According to r2SCAN, interstitial F in MoC [P-6m2] (most stable site, F next to 3 Mo and 6 C) has a nearest F–Mo separation of 1.90 angstrom, a nearest F–C separation of 2.30 angstrom and a d(F–nearest ideal Mo site) of 1.68 angstrom.

At the r2SCAN level, F at a vacancy trap on the Mo sublattice of molybdenum phosphide [#187] (fluorine with 2 Mo and 4 P in its coordination shell) shows a nearest F–Mo separation of 2.12 angstrom, a nearest F–P separation of 2.47 angstrom and a F offset from the closest perfect-lattice Mo position (a vacancy) of 1.52 angstrom.